{"compound": "AlGa2InO6", "space_group": "Cm", "system": "Ga-site Zn (4-fold site), substitution level 1/8", "method": "GGA-PBEsol", "net spin moment of the cell [μB]": 0.999, "largest spin moment on one atom [μB]": 0.191}
{"compound": "S", "space_group": "P3221", "system": "substitutional Sb atom, substitution level 1/27", "method": "PBE+D3(BJ)", "net spin moment of the cell [μB]": 1, "largest spin moment on one atom [μB]": 0.712}
{"compound": "ZrHfC2", "space_group": "R-3m", "system": "C-site Ge, substitution level 1/32", "method": "r²SCAN", "remark": "doubtful: the k-mesh, or the interpolation on it, may be too coarse", "density of states within about 0.4 eV of the Fermi level [states/eV per atom]": 0.091}
{"compound": "H2CdO2", "space_group": "P-3m1", "system": "sheet, 3 layers", "method": "PBE+D3(BJ)", "cleavage energy [J/m2]": 0.55}
{"compound": "NaH", "space_group": "Fm-3m", "method": "GGA-PBEsol", "hole mass (harmonic mean over directions) [m_e]": 1.403}
{"compound": "(110)-oriented Na2BrCl surface", "space_group": "P4/mmm", "system": "thickness t = 14.4 Å", "method": "GGA-PBEsol", "ionization potential [eV]": 6.54}
{"compound": "Hf2SnS6", "space_group": "P-1", "method": "vdW-DF-cx", "volume [Å³/atom]": 22.0}
{"compound": "(100)-oriented MgO surface", "space_group": "P42/mnm", "system": "thickness t = 13.9 Å", "method": "PBEsol+D3(BJ)", "electron affinity [eV]": 2.65, "lab value": "MgO (Fm-3m): electron affinity 1 eV"}